Simulation summary

* orthorhombic Ga₃PtBa₄ (No. 25): r2SCAN meta-GGA resistivity times mean free path along worst axis 48.4 ×10⁻¹⁶ Ω m²
* tetragonal tungsten oxytetrabromide (No. 87): r2SCAN+rVV10 mean Bader charge (W) 2.45 e, mean Bader charge (O) -1.07 e, mean Bader charge (Br) -0.35 e
* Sr2Si (P63/mmc): r2SCAN meta-GGA permittivity at 633 nm (ε1) 9.8, permittivity at 633 nm (ε2) 18
* rhombohedral AgPt₂Ca₄ (No. 166): r2SCAN meta-GGA plasma frequency 3.44 eV, rms Fermi velocity 5.44 ×10⁵ m/s, resistivity times mean free path 23.3 ×10⁻¹⁶ Ω m², lowest plasma frequency 3.30 eV, highest plasma frequency 3.50 eV, resistivity times mean free path along best axis 22.3 ×10⁻¹⁶ Ω m²
* triclinic C₁₁H₁₄N₄O₇ (No. 2): r2SCAN+rVV10 mean Bader basin volume (C) 8.4 Å³, mean Bader basin volume (H) 5.6 Å³, mean Bader basin volume (O) 16.0 Å³, mean Bader basin volume (N) 7.7 Å³
* C5H6MnN2O6 (P21/c): r2SCAN+U+rVV10 electron density of states mass 12 m_e, effective density of conduction states at 300 K 1e+21 per cm³, distance to the next conduction band of its spin 0.00 eV, hole mass 13 m_e, hole density of states mass 9.2 m_e, effective density of valence states at 300 K 7e+20 per cm³
* orthorhombic NiSrF₄ (No. 63): r2SCAN+U electron mass (along a) 5.1 m_e, electron mass (along c) 12 m_e
* monoclinic AlRb₃F₆ (No. 12): r2SCAN + spin-orbit coupling valence spin splitting 0.00 meV, valence spin splitting coefficient α 0.00 eV Å, conduction spin splitting 0.00 meV, conduction spin splitting coefficient α 0.00 eV Å
* TlGaZrCl6 (P-31c): r2SCAN+rVV10 mean Bader basin volume (Tl) 32.7 Å³, mean Bader basin volume (Ga) 23.4 Å³, mean Bader basin volume (Zr) 11.8 Å³, mean Bader basin volume (Cl) 33.4 Å³
* Au5Bi2Sb2 (C2/m): r2SCAN+rVV10 calculated band gap with spin-orbit coupling 0.00 eV
* hexagonal W₃InTe₃ (No. 176): r2SCAN+rVV10 mean Bader charge (In) 0.58 e, mean Bader charge (W) 0.46 e, mean Bader charge (Te) -0.65 e
* cubic Ru₂Mg₃ (No. 213): r2SCAN meta-GGA reflectance (450 nm) 60 %, reflectance (550 nm) 58 %, reflectance (633 nm) 56 %, reflectance (650 nm) 57 %
* tetragonal V₂GaO₄ (No. 141): HSE06 hybrid DFT calculated band gap 0.00 eV
* trigonal HgTeF₆ (No. 163): r2SCAN shifted to the HSE06 gap refractive index at long wavelengths 1.80, electronic permittivity 3.24, refractive index at 589 nm 1.90, birefringence at long wavelengths 0.061, birefringence at 589 nm 0.070, Abbe number 9.5
* monoclinic Zr₂GaTe₄ (No. 10): r2SCAN+rVV10 reflectance (450 nm) 31 %, reflectance (550 nm) 28 %, reflectance (633 nm) 35 %, reflectance (650 nm) 37 %
* orthorhombic CuIrTi₂ (No. 63): r2SCAN meta-GGA mean Bader basin volume (Ti) 9.7 Å³, mean Bader basin volume (Ir) 23.7 Å³, mean Bader basin volume (Cu) 15.3 Å³